Computed values

HfTiSe4 (space group Pc) by MS0 (remark: doubtful) → CBM effective mass 1.85 m_e
As2OS2 (space group C2/m) by rev-vdW-DF2 → CBM effective mass 0.43 m_e
Cu4Si2Se5S (space group Cm) by DFT-r2SCAN → CBM effective mass 0.16 m_e
MgCd2HgTe4 (space group I-4) by DFT-PBEsol → CBM effective mass 0.06 m_e
MgPb3S2Se2 (space group R-3m) by AM05 → CBM effective mass 0.24 m_e
Zn2SnGeO6 (space group R3) by DFT-HSE06 → CBM effective mass 0.24 m_e
In5GaSe3S3 (space group Cm), two-dimensional structure, 1 layer by r2SCAN+D3(BJ)-ATM → CBM effective mass 0.24 m_e
NbV3O10 (space group Pm) by r2SCAN+rVV10 (remark: doubtful) → CBM effective mass 1.91 m_e
KCdFBrCl (space group Pm) by DFT-r2SCAN → CBM effective mass 0.47 m_e
Cs3F2Cl (space group P-3m1) by DFT-r2SCAN → CBM effective mass 0.43 m_e
YScCu2O2Se2 (space group P4mm) by DFT-r2SCAN → CBM effective mass 2.00 m_e
TiGeTe6 (space group C2/m), two-dimensional structure, 1 layer by r2SCAN+D3(BJ) → CBM effective mass 0.15 m_e
Ge4SSe3 (space group P21/m), two-dimensional structure, 1 layer by r2SCAN+rVV10 (remark: doubtful: it relaxed to a cell whose proportions differ from the given one's by over 8%) → CBM effective mass 0.29 m_e
Sr2In3GaO8 (space group R-3m) by DFT-r2SCAN → CBM effective mass 0.30 m_e
MgAg2SiTe2S2 (space group C2) by DFT (LDA) → CBM effective mass 0.14 m_e
SrAg2Te2 (space group I4/mmm) by rSCAN → CBM effective mass 0.24 m_e
Ca4TeSF4 (space group Cmmm) by mBEEF (remark: doubtful) → CBM effective mass 1.49 m_e
Al11InP2Sb10 (space group Amm2) by DFT-PBEsol → CBM effective mass 0.17 m_e
Zn3SiGe2P6 (space group C2) by DFT-HSE06 → CBM effective mass 0.20 m_e
cesium calcium iodide (space group R-3c) by EV93 → CBM effective mass 0.84 m_e
Sr4TeS3 (space group Pm-3m) by PBEsol+D3(BJ) → CBM effective mass 0.36 m_e
Mg2CdZn2S5 (space group I-4m2) by DFT-PBEsol → CBM effective mass 0.20 m_e
Ba2Pb2HfZr3O12 (space group P-4m2) by DFT-PBEsol → CBM effective mass 0.36 m_e
LaBiO3 (space group P21/c) by TASK → CBM effective mass 0.75 m_e